| Formula | Symmetry | System | Method | Remark | Result |
|---|---|---|---|---|---|
| trigonal TiMo5Al2C4 (titanium molybdenum aluminum carbide) | P3m1 | constrained to the TiNb5Al2C4 lattice | r2SCAN+rVV10 | - | density of states within about 0.4 eV of the Fermi level 0.686 states/eV per atom |
| Ag3CuIn2 | Pm | - | HISS | doubtful | density of states within about 0.4 eV of the Fermi level 0.212 states/eV per atom |
| orthorhombic BiTi4Hf4AsSb2 | Amm2 | - | HSE06 hybrid DFT | - | density of states within about 0.4 eV of the Fermi level 0.458 states/eV per atom |
| Ga4Al2N4SbP | Cm | +1.5% biaxial strain in the (100) plane | SOGGA | - | density of states within about 0.4 eV of the Fermi level 0.178 states/eV per atom; energy relative to the unstrained cell 5.580 meV/atom; mean in-plane stress, positive in tension 4.061 GPa |
| tetragonal intermetallic TaPd | P4/mmm | - | vdW-DF-cx | - | density of states within about 0.4 eV of the Fermi level 0.708 states/eV per atom |
| monoclinic VNb3Ta2AsP5 | Cm | - | DFT (PBEsol) | - | density of states within about 0.4 eV of the Fermi level 0.284 states/eV per atom; energy of mixing from Ta2Nb4AsP5 and Ta2V4AsP5 in the Cm structure 15.45 meV/atom |
| monoclinic PbSiGe4 | Cc | - | DFT (PBEsol) | - | density of states within about 0.4 eV of the Fermi level 0.074 states/eV per atom; shear modulus (Hill average) 36.83 GPa; Young's modulus (Hill average) 91.70 GPa; highest zone-centre vibration of the computed cell 370.2 cm⁻¹; energy of mixing from PbGe2 and SiGe2 in the Imm2 structure 16.59 meV/atom; Poisson's ratio (Hill average) 0.245 |
| trigonal VZr2S6 (vanadium zirconium sulfide) | P-31m | - | rVV10 | - | density of states within about 0.4 eV of the Fermi level 0.446 states/eV per atom; spin polarisation near the Fermi level 84.43 %; largest spin moment on one atom 1.037 μB |
| monoclinic Sc6SbAs2Se3 | C2/m | - | r2SCAN meta-GGA | - | density of states within about 0.4 eV of the Fermi level 0.439 states/eV per atom |
| tetragonal intermetallic Co2Pt3Cu | P4/mmm | - | WC | - | density of states within about 0.4 eV of the Fermi level 1.000 states/eV per atom; spin polarisation near the Fermi level -46.29 %; largest spin moment on one atom 1.956 μB |
| orthorhombic intermetallic La3HfSc2Ga6 | Cmmm | - | WC | - | density of states within about 0.4 eV of the Fermi level 0.696 states/eV per atom |
| orthorhombic GaIrRuCa2Si | Pmm2 | - | rev-vdW-DF2 | - | density of states within about 0.4 eV of the Fermi level 0.373 states/eV per atom |
| PbSi7C2Ge6 | Imm2 | +1.6% uniaxial strain along [001], other dimensions held | DFT-LDA | - | density of states within about 0.4 eV of the Fermi level 0.219 states/eV per atom |
| trigonal MnCdZnO3 (manganese cadmium zinc oxide) | P-3m1 | constrained to the MgCdZnO3 lattice | r2SCAN+rVV10 | - | density of states within about 0.4 eV of the Fermi level 0.222 states/eV per atom; spin polarisation near the Fermi level 97.77 %; largest spin moment on one atom 4.347 μB |
| CsCl-type HfCo | - | - | HSE06 hybrid DFT | - | density of states within about 0.4 eV of the Fermi level 0.282 states/eV per atom; spin polarisation near the Fermi level 64.21 %; highest zone-centre vibration of the computed cell 193.8 cm⁻¹; largest spin moment on one atom 1.698 μB |
| orthorhombic intermetallic TaNb2Au6In3 | Cmmm | - | HSE06 hybrid DFT | - | density of states within about 0.4 eV of the Fermi level 0.347 states/eV per atom |
| orthorhombic ZrMoS4 (zirconium molybdenum sulfide) | Pmmn | +3.6% [100] uniaxial strain | OFR2 | - | density of states within about 0.4 eV of the Fermi level 0.599 states/eV per atom |
| HfMgB4 | P6/mmm | 1 + 1 superlattice | HSE12s | - | density of states within about 0.4 eV of the Fermi level 0.113 states/eV per atom |
| trigonal HfNb2Ti3N6 (hafnium niobium titanium nitride) | P312 | constrained to the HfNb2Mo3N6 lattice | WC | - | density of states within about 0.4 eV of the Fermi level 0.504 states/eV per atom |
| orthorhombic intermetallic TaTiVCu | Ama2 | - | r2SCAN+D3(BJ) | - | density of states within about 0.4 eV of the Fermi level 0.971 states/eV per atom; energy of mixing from Ti2VCu and Ta2VCu in the P42/mmc structure -17.39 meV/atom |
| antiperovskite InSc3N | - | - | HISS | - | density of states within about 0.4 eV of the Fermi level 0.394 states/eV per atom |
| Ga5Al3N7As | P3m1 | - | mBEEF | - | density of states within about 0.4 eV of the Fermi level 0.113 states/eV per atom |
| tetragonal intermetallic MnGaSn | I4mm | biaxially strained by +1% in the (001) plane | HSE06 hybrid DFT | - | density of states within about 0.4 eV of the Fermi level 0.397 states/eV per atom; largest spin moment on one atom 4.469 μB; energy relative to the unstrained cell 1.430 meV/atom; mean in-plane stress, positive in tension 0.984 GPa |
| tetragonal intermetallic Ti3Ni2Ga | P4/mmm | - | SCAN | - | density of states within about 0.4 eV of the Fermi level 0.966 states/eV per atom |